Calculated properties

Pd2ZrSb (P6_3/mmc, no. 194) / r2SCAN meta-GGA / magnitude of the Zr quadrupole coupling constant: 8.05 MHz / highest nuclear quadrupole resonance frequency of zirconium: 2.41 MHz / electric field gradient V_zz at Sb: -0.44 ×10²¹ V/m² / electric field gradient asymmetry η at the antimony nucleus: 0.00 / magnitude of the Sb quadrupole coupling constant: 5.74 MHz / highest nuclear quadrupole resonance frequency of antimony: 1.72 MHz
LiEu3SiO4Cl3 (Pmna, no. 53) / r2SCAN meta-GGA / calculated minimum direct band gap: 0.83 eV
Rb2TlScF6 (R-3, no. 148) / HSE06 hybrid DFT / calculated band gap E_g: 6.2 eV
Sc2Ir4AlSi3 (P-4m2, no. 115), 193Ir Mössbauer resonance / r2SCAN meta-GGA / ⟨δ⟩ relative to Ir metal: 0.86 mm/s
TiSnSe3 (Pnma, no. 62) / r2SCAN+rVV10 shifted to the HSE06 gap / calculated absorption onset relative to the band gap: 0.17 eV / energy at which direct absorption first reaches 10 per micrometre: 1.25 eV / direct contribution to the absorption coefficient at 589 nm: 46 per μm / η_max of an ideal 0.5 μm thick solar cell (direct transitions only): 17.4 %
Rb4Ag2BiSb (Amm2, no. 38) / r2SCAN with spin–orbit coupling / hole-band spin splitting: 110 meV / VB spin-splitting coefficient α: 0.74 eV Å / conduction-band spin splitting Δ_c: 7 meV / spin-splitting coefficient α_CB: 0.29 eV Å
NiCo2Se6 (C2/m, no. 12) / r2SCAN+rVV10 / magnitude of the Co quadrupole coupling constant: 33.2 MHz / highest nuclear quadrupole resonance frequency of cobalt: 7.11 MHz
Co6Ge2Si (Amm2) / r2SCAN meta-GGA / electron occupation of the 3p subshell per silicon atom: 3.1 / centre of gravity of the occupied Si 3p states with respect to the Fermi energy: -5.01 eV